β-Ga2O3:I (C2/m) with [I] = 1.6×10²¹ cm⁻³ (2.78% of the O sites), periodic array of neutral dopants, site beside 3 Ga (1 of them tetrahedral), at the undoped r2SCAN lattice, site symmetry m / r²SCAN (remark: not checked against measurements; forms that distort the whole host were lower) / mean nearest-neighbor distance of I 2.593 Å / shortest nearest-neighbor distance of I 2.527 Å / longest nearest-neighbor distance of I 2.726 Å / displacement of I from the lattice site 0.55 Å / mean nearest-neighbor distance of the replaced atom in the undoped host 1.909 Å